Calculated properties

Zn2PBr, two-dimensional crystal, +1.5% uniaxial strain along the shortest lattice vector, other dimensions fixed / HSE06@PBE (remark: doubtful) / electron affinity: 3.7 eV
indium telluride (In2Te3), two-dimensional crystal, constrained to the Sb2Te3 lattice / PBEsol / electron affinity: 4.1 eV
scandium chloride (ScCl3), two-dimensional crystal / PBE / electron affinity: 4.3 eV
NbAlAs2I2, two-dimensional crystal / PBEsol (remark: doubtful) / electron affinity: 5.2 eV
GaTe, sheet / PBEsol / electron affinity: 3.8 eV
GeBiSbTe4, two-dimensional crystal / PBE (remark: doubtful) / electron affinity: 4.9 eV
Sn2NBr, two-dimensional crystal, uniaxial strain of +1.6% in the sheet plane, transverse to the shortest primitive vector / r2SCAN / electron affinity: 4.8 eV
ordered GaSe0.5S0.5, two-dimensional crystal, uniaxial Δa/a_0 = +2%, with a the shortest lattice vector / PW91 (remark: doubtful) / electron affinity: 4.1 eV
BiInPBr, two-dimensional crystal, in-plane ε_xx = ε_yy = +4% / PBEsol (remark: doubtful) / electron affinity: 5.1 eV
GeSb2SeTe3, two-dimensional crystal, in-plane ε_xx = ε_yy = +4% / PBE+D2 (remark: doubtful) / electron affinity: 4.4 eV
Bi2Te3, sheet, +2.25% biaxial strain in its plane / r2SCAN / electron affinity: 4.7 eV
ScBi2SbTe6, two-dimensional crystal / PBEsol (remark: doubtful) / electron affinity: 4.6 eV